Compound	Symmetry	System	Method	Remark	Result	observed
rhombohedral ordered Na0.5Li0.5TaS3	No. 155	-	DFT-PBEsol	-	calculated energy gap 0.00 eV	-
NaCl-type niobium carbide	-	keeping the NbN lattice	revPBE	-	N(E) within ~0.2 eV of EF 0.355 states/eV per atom; mean Fermi velocity ⟨vF⟩ 8.277 10⁵ m/s	-
orthorhombic RbTiOSe	No. 25	-	SevenNet-0 (machine-learned potential)	doubtful: it relaxed to a cell whose proportions differ from the given one's by over 8%	lowest zone-centre optic mode frequency (negative when imaginary) 68.61 cm-1	-
GaInO3	C2/m	at 6 GPa	DFT-PBE	-	calculated minimum vertical band gap 1.259 eV	GaInO3 (β-Ga2O3 type, C2/m) at ambient pressure: band gap 3.3 eV (approximate)
trigonal GaAlNSb	No. 156	keeping the GaAlNAs lattice	DFT-PBEsol	-	calculated energy gap 0.00 eV	-
GaP (gallium phosphide)	-	-	DFT-PBEsol	-	compression modulus 85 GPa	bulk modulus 88 GPa (zincblende)
tetragonal SnCuS2	No. 99	-	rev-vdW-DF2	-	ΔEf -0.29 eV per atom	-
rhombohedral CrF3 (chromium(III) fluoride)	No. 167	-	WC	doubtful	conduction-band effective mass 3.46 m_0	-
rhombohedral antimony	-	+2.25% biaxial strain in (11-20), no Poisson relaxation	PET-MAD-S 1.6 (machine-learned potential)	-	E_strain 7.306 meV per atom; mean in-plane stress (negative in compression) 1.603 GPa	-
monoclinic ordered Ge1.5Si1.5N4	No. 5	+0.5% axial strain in the [100] direction	DFT-PBE	-	E_strain 0.254 meV per atom; longitudinal stress in uniaxial tension (+) or compression (−) 1.659 GPa	-
monoclinic CoAu2Cu	No. 12	pressure: 12 GPa	CHGNet 0.3.0 (machine-learned potential)	-	volume 14.2 Å³ per atom	-
wurtzite CdSe	P63mc	-	DFT-PBEsol	-	lowest zone-centre optic mode frequency (negative when imaginary) 32.95 cm-1	-
Ga5PAs4	R3m	-	SevenNet-l3i5 (machine-learned potential)	-	lowest zone-centre optic mode frequency (negative when imaginary) 42.29 cm-1	-
trigonal ordered Sn0.5Ge0.25Si0.25	No. 156	-	DFT-PBEsol	without LO-TO splitting	top zone-centre optical mode 336 cm-1	-
cubic Hf3InN4	No. 221	-	DFT-PBE	-	N(E) within ~0.2 eV of EF 0.276 states/eV per atom; Hill shear modulus 111.5 GPa; polycrystalline Young's modulus (Hill) 287.1 GPa; elastic stiffness c11 439.2 GPa; elastic stiffness c12 118.2 GPa; elastic stiffness c44 87.04 GPa	-
trigonal Si3Ge2Sn	No. 156	-	PET-OMat-S (machine-learned potential)	-	lowest zone-centre optic mode frequency (negative when imaginary) 53.38 cm-1	-
monoclinic ordered Ta1.5Nb0.5O5	No. 6	-1% axial strain in the [010] direction	MACE-MPA-0 (machine-learned potential)	doubtful	E_strain 2.746 meV per atom; longitudinal stress in uniaxial tension (+) or compression (−) -5.966 GPa	-
RbPbI2Br	P4/mmm	at 1 GPa	DFT (LDA)	-	conduction-band effective mass 0.15 m_0	-
Hf3Ge3N8	R-3m	-	DFT-PBE	doubtful: it includes the strain energy of another functional's geometry	ΔEf -0.76 eV per atom	-
trigonal SnGe3Si8	No. 156	+1% axial strain in the [0001] direction	DFT-PBE	-	a-axis length 3.972 Å; c-axis length 19.74 Å; crystallographic density Dx 3.455 g cm⁻³; average nearest-neighbour interatomic distance 2.419 Å; minimum distance from Sn to its nearest neighbors 2.524 Å; largest Sn–ligand distance in the first coordination shell 2.629 Å	-
orthorhombic ordered FeS0.25Te0.75	No. 25	+2% biaxial strain parallel to (100)	BLYP	doubtful: it relaxed to a cell whose proportions differ from the given one's by over 8%	net magnetization 1.34 μ_B/atom	-
orthorhombic HfSnO4	No. 65	-	DFT (LDA)	-	calculated minimum vertical band gap 2.026 eV	-
hcp copper	-	+2% biaxial strain parallel to (0001)	DFT-r2SCAN	-	lowest zone-centre optic mode frequency (negative when imaginary) 121.3 cm-1	-
triclinic SnSeS	No. 1	+0.5% biaxial strain parallel to (001)	PBE+D3(BJ)	-	largest Se–ligand distance in the first coordination shell 2.741 Å; strain perpendicular to the (001) plane -0.506 %	-
monoclinic SnZnO2	No. 11	-	DFT-HSE06	-	calculated minimum vertical band gap 2.437 eV	-
ordered ZrS0.5Se1.5	-	2D sheet	DFT-PBE	-	VBM depth below vacuum 5.73 eV	-
MoReSe4	-	2D sheet	DFT-PBE	-	N(E) within ~0.2 eV of EF 0.465 states/eV per atom	-
hexagonal VMnZnAl9	No. 187	-	SevenNet-0 (machine-learned potential)	without LO-TO splitting	top zone-centre optical mode 356 cm-1	-
trigonal Cd2AsBr	No. 156	-	DFT-PBEsol	-	a-axis length 4.448 Å; c-axis length 7.157 Å; crystallographic density Dx 5.141 g cm⁻³; average nearest-neighbour interatomic distance 2.629 Å	-
rutile TiO2	P42/mnm	-	DFT-r2SCAN	-	total energy with respect to the P3121 structure -140.8 meV per atom	-
monoclinic ordered Ge0.5Si2.5N4	No. 6	-0.8% axial strain in the [100] direction	DFT-PBE	-	E_strain 0.649 meV per atom; longitudinal stress in uniaxial tension (+) or compression (−) -2.235 GPa	-
tetragonal ordered Sn0.5Si0.5O2	No. 109	-	SevenNet-0+D3(BJ) (machine-learned potential)	without LO-TO splitting	top zone-centre optical mode 849 cm-1	-